Within r2SCAN, TiCrB2 (Amm2) is found to have a volume per atom of 9.2 Å³/atom.
Within r2SCAN, LaMnGe3 (I4mm) is found to have a volume per atom of 20.2 Å³/atom.